First-principles data

crystal & space group & case & functional & remark & result \\
\hline
SiC & F-43m & under equibiaxial tensile strain in the (110) plane, relaxed along the normal & r²SCAN & on a k-mesh that may miss the band edges & theoretical bandgap under a biaxial strain of 10% 1.22 eV; theoretical bandgap under a biaxial strain of 12% 1.22 eV; theoretical bandgap under a biaxial strain of 14% 1.25 eV; theoretical bandgap under a biaxial strain of 16% 1.31 eV; theoretical bandgap under a biaxial strain of 18% 1.39 eV; theoretical bandgap under a biaxial strain of 20% 0.95 eV \\
CdTe & F-43m & fully relaxed (110)[1-10] shear deformation & r²SCAN & on a k-mesh that may miss the band edges & theoretical bandgap under a shear strain of 17.5% 0.87 eV; theoretical bandgap under a shear strain of 21% 0.81 eV; theoretical bandgap under a shear strain of 24.5% 0.76 eV; theoretical bandgap under a shear strain of 28% 0.71 eV; theoretical bandgap under a shear strain of 31.5% 0.65 eV; theoretical bandgap under a shear strain of 35% 0.58 eV \\
SiO2 & P41212 & α-cristobalite type, uniaxial-stress tension in the [110] direction, remaining stresses relaxed & HSE06 on r2SCAN geometries & the structure may change to another form before the highest stress; past the first instability in r2SCAN; on a coarse k-mesh that may miss the band edges & band gap at the r2SCAN maximum stress 1.23 eV \\
Si2N2O & Cmc21 & decohesion between adjacent (010) planes, sinoite, c < b < a, separation between layers spaced 1.37 Å, N outermost on each face & r²SCAN & on a k-mesh that may miss the band edges & theoretical band gap at a rigid opening of 0.15 Å 5.57 eV; theoretical band gap at a rigid opening of 0.3 Å 5.43 eV; theoretical band gap at a rigid opening of 0.45 Å 5.14 eV; theoretical band gap at a rigid opening of 0.6 Å 4.35 eV; theoretical band gap at a rigid opening of 0.8 Å 3.33 eV; theoretical band gap at a rigid opening of 1.05 Å 2.38 eV \\
ZrO2 & P42/nmc & decohesion between adjacent (101) planes, tetragonal phase, both surfaces O-terminated, cleaved across a 1.17 Å interplanar gap & r²SCAN & on a k-mesh that may miss the band edges & theoretical band gap at a rigid opening of 0.15 Å 4.54 eV; theoretical band gap at a rigid opening of 0.3 Å 4.44 eV; theoretical band gap at a rigid opening of 0.39 Å 4.37 eV; theoretical band gap at a rigid opening of 0.45 Å 4.33 eV; theoretical band gap at a rigid opening of 0.6 Å 4.26 eV; theoretical band gap at a rigid opening of 0.8 Å 4.16 eV \\
InP & F-43m & ordered alloy with C on 1 of 8 In sites, neutral In7CP8 cell of symmetry R3m, in tension along [111], other stresses relaxed & r²SCAN & the cell distorts with no load, and only one orientation of that was followed; on a coarse k-mesh that may miss the band edges & bandgap between the highest occupied and lowest unoccupied states at the maximum of the r2SCAN stress–strain curve (zero if the guest species contributes free carriers) 0.00 eV \\
SrO & Fm-3m & decohesion between adjacent (211) planes, cleaved between atomic layers 1.05 Å apart, each surface terminated by both Sr and O & r²SCAN & on a k-mesh that may miss the band edges & theoretical band gap at a rigid opening of 1.05 Å 2.54 eV; theoretical band gap at a rigid opening of 1.4 Å 1.82 eV; theoretical band gap at a rigid opening of 1.9 Å 1.03 eV; theoretical band gap at a rigid opening of 2.6 Å 0.33 eV; theoretical band gap at a rigid opening of 3.6 Å 0.00 eV \\
SrTiO3 & Pm-3m & decohesion between adjacent (110) planes, ideal cubic perovskite, cut sharing one atomic plane between the two sides, O terminating both halves & r²SCAN & in r2SCAN the structure is unstable, or nearly so, even before it's strained; this cut was chosen for its relaxed work, and a flat one may break fewer bonds; on a k-mesh that may miss the band edges & theoretical band gap at a rigid opening of 0.15 Å 2.18 eV; theoretical band gap at a rigid opening of 0.3 Å 1.96 eV; theoretical band gap at a rigid opening of 0.45 Å 1.75 eV; theoretical band gap at a rigid opening of 0.55 Å 1.66 eV; theoretical band gap at a rigid opening of 0.6 Å 1.63 eV; theoretical band gap at a rigid opening of 0.8 Å 1.58 eV \\
GaSb & F-43m & relaxed (111)[11-2] shear, constant hydrostatic P = 4 GPa, stress and strain measured from the pressurized state & HSE06 on r2SCAN geometries & on a coarse k-mesh that may miss the band edges & band gap at the r2SCAN maximum stress 0.00 eV \\
CeO2 & Fm-3m & decohesion between adjacent (110) planes, CaF2-type, interlayer spacing of 1.92 Å at the cleavage plane, mixed Ce–O termination on both faces & r²SCAN & on a k-mesh that may miss the band edges & theoretical band gap at a rigid opening of 1.05 Å 1.61 eV; theoretical band gap at a rigid opening of 1.4 Å 1.54 eV; theoretical band gap at a rigid opening of 1.9 Å 1.49 eV; theoretical band gap at a rigid opening of 2.6 Å 1.47 eV; theoretical band gap at a rigid opening of 3.6 Å 1.46 eV \\
PbSe & Fm-3m & decohesion between adjacent (110) planes, cleaved between atomic layers 2.18 Å apart, each surface terminated by both Pb and Se & r²SCAN & on a k-mesh that may miss the band edges & theoretical band gap at a rigid opening of 1.05 Å 0.63 eV; theoretical band gap at a rigid opening of 1.4 Å 0.64 eV; theoretical band gap at a rigid opening of 1.9 Å 0.68 eV; theoretical band gap at a rigid opening of 2.6 Å 0.73 eV; theoretical band gap at a rigid opening of 3.6 Å 0.78 eV \\
Ga2O3 & C2/m & decohesion between adjacent (-201) planes, β-Ga₂O₃ prototype, setting b < c < a, β = 104°, Ga/Ga terminations, atomic plane spacing of 1.07 Å at the cut & r²SCAN & on a k-mesh that may miss the band edges & theoretical band gap at a rigid opening of 0.15 Å 2.88 eV; theoretical band gap at a rigid opening of 0.3 Å 2.75 eV; theoretical band gap at a rigid opening of 0.45 Å 2.59 eV; theoretical band gap at a rigid opening of 0.6 Å 2.29 eV; theoretical band gap at a rigid opening of 0.8 Å 1.82 eV; theoretical band gap at a rigid opening of 1.05 Å 1.29 eV \\